compound, functional, remark, result
junction between Al0.1875In0.8125P and InP on InP(001), HSE06 + SOC, -, E_c(InP) - E_c(Al0.1875In0.8125P) -0.250 eV; E_v(Al0.1875In0.8125P) - E_v(InP) -0.041 eV; theoretical bandgap of Al0.1875In0.8125P 1.676 eV; theoretical bandgap of InP 1.384 eV
Ru3Cr on amorphous ZrO2, r²SCAN, a learned potential made the glass, separated-electrode WF 4.405 eV; unrelaxed W_sep 2.405 J m-2
vertical WSeS/In2Se3-oct heterostructure of monolayers, r²SCAN+rVV10, -, interface binding energy 15.57 meV/Å^2; interlayer separation 3.375 angstrom; interface dipole (ID) -0.129 eV
cubic Al(100) deposited on cubic MgSe2(100), r²SCAN+rVV10, this method failed a lab check: work of separation, separation work 1.32 J m-2
C2/m TaAs2(100) on P31c Si3N4(10-10), r²SCAN+rVV10 with HSE06 band edges, this method failed a lab check: a barrier's change between two metals on one substrate, electron Schottky barrier 4.13 eV; hole Schottky barrier 2.01 eV
Al3Sc(111)/Ta2B(101) interface, r²SCAN+rVV10, this method failed its lab check, ideal work of separation (W_sep) 3.63 J m-2; W_ad (capped at 2γ_metal) 3.00 J m-2; contact angle θ 0 degrees
ZrIr2 on 3C-SiC(001), r²SCAN with HSE06 band edges, this method failed its lab check, electron Schottky barrier 0.85 eV; hole Schottky barrier 1.37 eV
Rh/AlGaAs2(110) interface, r²SCAN with HSE06 band edges, this method failed a lab check: a barrier's change between two contacts on one III–V crystal; this method failed a lab check: a barrier's change between two nitrides or other such compounds on Si or Ge, electron Schottky barrier 0.93 eV; hole Schottky barrier 0.81 eV
amorphous SiO2/largely crystalline HfO2 with an oxide layer of 75% Nb and 25% Ba, r²SCAN, a learned potential made the glass, threshold-voltage change (ΔV_TH) -0.672 V; thickness increment Δt 3.304 angstrom; energy per cation relative to the crystalline oxide -0.639 eV
PbZrO3/LaScO3 on LaScO3(001), a dielectric-dependent hybrid + SOC, -, E_v(PbZrO3) - E_v(LaScO3) 0.848 eV; theoretical bandgap of PbZrO3 3.413 eV; theoretical bandgap of LaScO3 6.168 eV
hexagonal NiSb(0001)/rhombohedral Al6Ge5(11-20) interface, r²SCAN+rVV10 with HSE06 band edges, this method failed a lab check: a barrier's change between two metals on one substrate, electron Schottky barrier 0.71 eV; hole Schottky barrier 0.10 eV
hexagonal LaCu2(10-11) deposited on tetragonal SrNb4O6(001), r²SCAN+rVV10, -, separation work 1.81 J m-2; d_min (film–substrate) 2.43 angstrom; Φ(LaCu2) − Φ(SrNb4O6) 0.19 eV